According to r2SCAN+rVV10, Ca2PbSnTe4 in P4/mmm has a bulk modulus of 44 GPa.

At the r2SCAN+rVV10 level, Ag<sub>2</sub>HgGeSeS<sub>3</sub> in #8 shows a bulk modulus of 49 GPa.

According to r2SCAN meta-GGA, beta-lanthanum scandium borate has a bulk modulus of 160 GPa.

At the r2SCAN meta-GGA level, Pd2In in Pnma shows a bulk modulus of 147 GPa.

According to r2SCAN meta-GGA, Cu2ZnIn2S5 in C2221 has a bulk modulus of 75 GPa.

According to r2SCAN meta-GGA, La<sub>2</sub>OS<sub>2</sub> in #14 has a bulk modulus of 81 GPa.

At the r2SCAN+U level, NiV<sub>2</sub>Te<sub>2</sub>O<sub>10</sub> in #2 shows a bulk modulus of 68 GPa.

According to r2SCAN+rVV10, Ga<sub>3</sub>SiCN<sub>3</sub> in #156 has a bulk modulus of 208 GPa.

At the r2SCAN+rVV10 level, Ba<sub>4</sub>Ge<sub>2</sub>Te<sub>5</sub>Se<sub>3</sub> in #1 shows a bulk modulus of 29 GPa.

At the r2SCAN+rVV10 level, AgHg<sub>2</sub>GaSe<sub>2</sub>S<sub>2</sub> in #8 shows a bulk modulus of 49 GPa.

According to r2SCAN meta-GGA, Ga2GeO5 in P-1 has a bulk modulus of 157 GPa.

According to r2SCAN+rVV10, BaAgTeF in #129 has a bulk modulus of 49 GPa.

At the r2SCAN+rVV10 level, Cu2MgSnSe4 in I-42m shows a bulk modulus of 62 GPa.

According to r2SCAN+rVV10, inverse perovskite La<sub>3</sub>InN has a bulk modulus of 71 GPa.

At the r2SCAN+U level, Fe<sub>5</sub>SiO<sub>8</sub> in #14 shows a bulk modulus of 176 GPa.

According to r2SCAN meta-GGA, FeNi<sub>6</sub> in #148 has a bulk modulus of 214 GPa.